Hf3Cu6Ga5 [C2/m], neutral Hf vacancy (17-fold site), 28-atom cell, from the pure elements
functional: mBEEF
remark: doubtful: it includes the strain energy of another functional's geometry
defect formation enthalpy ΔH_f: 3.01 eV

orthorhombic Al₄N₃P [#36], neutral N monovacancy (site 2 of 2), 48-atom supercell, referenced to the pure elements
functional: r²SCAN+D4
remark: doubtful: it includes the strain energy of another functional's geometry
defect formation enthalpy ΔH_f: 4.99 eV

rhombohedral SrAl [#166], (11-20) surface, 11.2 Å thick film
functional: HSE06
remark: doubtful: it includes the strain energy of another functional's geometry
surface energy γ: 0.72 J/m²

SrMg5Zn2 [Immm], neutral Zn vacancy, 24-atom cell, from the pure elements
functional: HSE06
remark: doubtful: it includes the strain energy of another functional's geometry
defect formation enthalpy ΔH_f: 0.80 eV

Ba3LaRu2O9 [P63/mmc], neutral Ag interstitial, 30-atom cell
functional: HSE03
M_tot per cell: 5 μ_B
largest local magnetic moment (spin contribution): 1.069 μ_B

cubic Cs₂MnCl₆ [#225], (110) surface, 7.2 Å thick film
functional: WC
valence band maximum below the vacuum level: 6.47 eV

HfTaN [P4/nmm]
functional: r2SCAN
density of states N(E) averaged over approximately E_F ± 0.4 eV: 0.435 states/eV per atom

monoclinic CsMgAgSe₂ [#12], neutral Ag-on-Mg antisite, 30-atom supercell
functional: r2SCAN
computed widest DOS gap near the Fermi level E_F: 2.469 eV
computed energy of the lowest unoccupied state relative to the highest occupied state: 0.000 eV

langasite-type Ca₃Ga₃Si₂TaO₁₄, Cl incorporated on the O sublattice (next to 1 Ga and 1 Si), substitution level 1/28
functional: PBEsol
substitutional energy: 4.61 eV

rhombohedral PbSnPo₂ [#166]
functional: HSE06
remark: doubtful: the gap is so narrow that the bands may be inverted
effective mass of electrons: 0.08 m0

palmierite-type strontium orthovanadate, Ca incorporated on the Sr sublattice (6-fold site), substitution level 1/12
functional: r2SCAN
substitutional energy: 0.40 eV

orthorhombic CaAuIn₂ [#63], (001) surface, 11.3 Å thick film
functional: vdW-DF-cx
work function φ: 3.84 eV

Ca4MnHgO6 [C2/m]
functional: BLYP+U
largest local magnetic moment (spin contribution): 4.582 μ_B

Cu3Au-type Ni₃Sn, Re incorporated on the Sn sublattice, substitution level 1/8
functional: HSE06
remark: doubtful: it includes the strain energy of another functional's geometry
substitutional energy: 1.59 eV

trigonal Mg₃Pd₄Al₂ [#164]
functional: PBEsol
computed E_gap: 0.00 eV

monoclinic CaSn₂Br₆ [#12], 2D slab, 1-layer
functional: r²SCAN+rVV10
directional harmonic mean hole mass ⟨1/m_h*⟩⁻¹: 1.899 m0

rhombohedral ZnMoF₆ [#148], (11-20) surface, 13.0 Å thick film
functional: HSE12s
electron affinity (EA): 6.00 eV

orthorhombic ordered Ga₀.₅Al₀.₅Sb [#29], (100) surface, 15.0 Å thick film
functional: r2SCAN
surface energy γ: 0.47 J/m²

monoclinic HfS₂Br₂ [#12], 2D slab, 1-layer
functional: HSE06+D3
electron affinity (EA): 3.99 eV

Au2In [I4/mmm], Ni substituting for Au, 1 in 18
functional: r2SCAN
a: 3.690 Å
lattice parameter c: 8.410 Å
average distance from the dopant site to its 10 nearest neighbors: 2.846 Å
change in cell volume per atom: -1.814 %

orthorhombic MgPb₂Sn₂Se₅ [#44], (010) surface, 12.0 Å thick film
functional: PET-OMat-S (machine-learned potential)
surface energy γ: 0.08 J/m²

monoclinic Ti₈Si₂C₃N [#8]
functional: PBEsol+DMFT
computed E_gap: 0.00 eV

tetragonal LaPdZnGe₂ [#119], (100) surface, 6.3 Å thick film
functional: HSE06
remark: doubtful: the cell's symmetry or starting geometry may have kept it from a lower structure
work function φ: 4.04 eV

monoclinic La₂Fe₂P₂N [#12], (110) surface, 6.9 Å thick film
functional: PET-OMat-S (machine-learned potential)
surface energy γ: 1.10 J/m²